r²SCAN+rVV10 run on Pt(001)/wz-Al₀.₆₇Sc₀.₃₃N(0001)/Pt(001) heterostructure under short-circuit conditions, 8 cation planes thick, ordered alloy with zigzag chains of the rarer cation, fcc Pt strained to fit the film, abrupt single-domain model, at the interface that the polarization points toward (remark: not checked against measurements; the electrode is strained by up to 5.8%) finished: 2D density of N(film)···Pt(electrode) close contacts = 2.4 per nm², shortest N(film)–Pt(electrode) distance = 2.33 Å, average N(film)–Pt(electrode) bond length = 2.36 Å, 2D density of Al(film)···Pt(electrode) close contacts = 14.5 per nm², shortest Al(film)–Pt(electrode) distance = 2.52 Å, average Al(film)–Pt(electrode) bond length = 2.68 Å